## In-Ga-O in the amorphous phase (In:Ga at. ratio 1:5), O atom (bonded to 3 Ga; 2.91 Å from the defect) at interstitial H (charge -1; as a hydroxyl; nearest metals Ga at 2.4 Å, Ga at 2.7 Å, In at 2.7 Å, Ga at 2.9 Å and Ga at 3.6 Å)
r2SCAN results
remark: such values missed their lab check; a learned potential made the glass; metals trap two of the electrons, and in HSE06 such forms are almost never as stable as charge +1; includes a lasting rearrangement of the glass
¹⁷O QCC (C_Q): 4.64 MHz
asymmetry parameter of the nuclear quadrupole interaction: 0.10

## amorphous In-Ga-Zn oxide (In:Ga:Zn = 10:1:1), O atom (bonded to 4 In at 2.11 to 2.36 Å), defect-free, quenched sample 4
r2SCAN results
remark: such values missed their lab check; a learned potential made the glass
¹⁷O QCC (C_Q): 2.66 MHz
asymmetry parameter of the nuclear quadrupole interaction: 0.41